{"formula": "SiOCH, modeled as methylated amorphous SiO₂ with 2.8 Si-CH₃ and 1.4 OH per nm²", "case": "reaction [C2H3O2]* + Ru(PhEt)(Et-chd) → [C2H3O2]Ru(PhEt)* + Et-chd (Ru(PhEt)(Et-chd) = (1-ethyl-1,4-cyclohexadiene)(ethylbenzene)ruthenium) at a full inhibitor layer of acetic acid (bound by AcOH + OH* → C2H3O2* + H2O; 0.7 per nm²), A = 1.45 nm², P = 10 Pa", "xc": "transition-state theory on r2SCAN+rVV10", "remark": "not checked against measurements; no saddle was found; one patch of a glass that a learned potential made; the products lie above the transition state; the slab may have a lower form; with estimated vibrations", "log10 of the reactive sticking probability at 250 °C": -25.4}
{"formula": "bare copper(100) versus amorphous SiO₂, OH coverage 4.1 nm⁻²", "case": "initial uptake of (cyclopentadienyl)tris(dimethylamido)hafnium with no inhibitor, 10 Pa precursor partial pressure", "xc": "transition-state theory on r2SCAN+rVV10 (no better than guessing on published processes)", "remark": "this method missed its lab check on sticking probabilities; first steps on ideal surfaces, not a film's selectivity; one patch of a glass that a learned potential made; the limits are for a further step that takes 1 s or no time; the slab has a lower form; this approach missed its lab check on selectivity; uptake on Cu(100) may be too high", "lower limit of the common logarithm of the Cu(100)-to-SiO₂ uptake-rate ratio at 350 °C": -2.2, "upper limit of log10 of the uptake rate on Cu(100) over that on SiO₂ at 350 °C": -0.6}
{"formula": "Si(100)-(2×1), with one H on each dimer atom, carrying the product of Si-H* + MoO2Cl2 → Si-MoO2Cl* + HCl (with one of its O inserted into a bond of the surface)", "case": "reaction MoOCl(μ-O)* + H2 → MoHO(μ-O)* + HCl, 1.18 nm² cell, gas at 10 Pa", "xc": "transition-state theory on rev-vdW-DF2//r2SCAN+rVV10", "remark": "not checked against measurements; the precursor's own reaction is doubtful", "Ea,des of the gaseous product at 250 °C (Arrhenius) [eV]": 0.62, "log10 k_des (k_des in s⁻¹) for the gaseous product at 250 °C": 10.2}
{"formula": "a-Ta₂O₅ slab with 4.7 surface OH per nm²", "case": "MoCl5 adsorbed on a full inhibitor layer of trimethoxy(propyl)silane (bound by Si(nPr)(OMe)3 + H* → SiC5H13O2* + CH4O; 1.6 per nm²), in-plane cell area 1.27 nm²", "xc": "rev-vdW-DF2//r2SCAN+rVV10", "remark": "not checked against measurements; one patch of a glass that a learned potential made; the slab has a lower form", "molecular adsorption energy, E(surface + molecule) − E(surface) − E(molecule) [eV]": -1.01}
{"formula": "Cu2O(100) with 5.6 bridging OH per nm² (a model of copper's native oxide)", "case": "bis(ethylcyclopentadienyl)ruthenium adsorbed on a full inhibitor layer of 3-hexyne (bound by hexyne + H* → C6H11*; 2.8 per nm²), 1.43 nm² cell, gas at 10 Pa", "xc": "transition-state theory on r2SCAN+rVV10", "remark": "not checked against measurements; with estimated vibrations", "log10 of the equilibrium fractional coverage by the intact molecule at 250 °C, ignoring reactions": -7.7}
{"formula": "a-HfO₂ slab with 6.7 surface OH per nm²", "case": "reaction O-H* + Hf(NO3)4 → O-Hf(NO3)3* + HNO3 at a full inhibitor layer of (dimethylamino)trimethylsilane (bound by SiMe3(NMe2) + H* → SiC3H9* + C2H7N; 2.5 per nm²), less one molecule per cell,, in-plane cell area 1.19 nm²", "xc": "rev-vdW-DF2//r2SCAN+rVV10", "remark": "not checked against measurements; one patch of a glass that a learned potential made", "net reaction energy with reactants and products at infinite separation [eV]": -1.06}
{"formula": "bare TiSi₂(001) in the C54 phase", "case": "reaction Ru(PhEt)(Et-chd) → C16H21Ru* + H* (by C-H scission, with further changes of bonds; Ru(PhEt)(Et-chd) = (1-ethyl-1,4-cyclohexadiene)(ethylbenzene)ruthenium), in-plane cell area 1.57 nm²", "xc": "RPBE//r2SCAN+rVV10", "remark": "not checked against measurements; other bonds change too; the slab has a lower form", "reaction energy from the separated reactants to the adsorbed products [eV]": -0.19}
{"formula": "bare TaN(100) (cubic, distorted)", "case": "reaction Ta(NMe2)5 → Ta(NMe2)4* + NMe2* (Ta(NMe2)5 = pentakis(dimethylamido)tantalum), A = 1.54 nm², P = 10 Pa", "xc": "transition-state theory on r2SCAN+rVV10", "remark": "this method missed its lab check on sticking probabilities; a higher saddle may lie on the way; a structure isn't fully relaxed; the adsorbed molecule has a nearly broken bond; the ideal slab's distortion is peculiar to this cell; the saddle covers only part of the step; the saddle may be that of another motion", "log10 of the net rate per site in s⁻¹ at 150 °C, ignoring competing reactions": 4.1, "log10 of the net rate per site in s⁻¹ at 250 °C, ignoring competing reactions": 4.1, "log10 of the net rate per site in s⁻¹ at 350 °C, ignoring competing reactions": 4.0, "log10 of the net rate per site in s⁻¹ at 450 °C, ignoring competing reactions": 4.0}